Computed values

GaInS2Se2Zn (C2) / r2SCAN / band centre from the valence band top (filled shells, Ga 4s) -7.24 eV / electrons per atom (filled shells, Ga 4p) 1.7 / electrons per atom (filled shells, Se 4p) 4.6 / band centre from the valence band top (filled shells, Se 4p) -2.01 eV / electrons per atom (filled shells, S 3p) 4.8 / band centre from the valence band top (filled shells, S 3p) -2.38 eV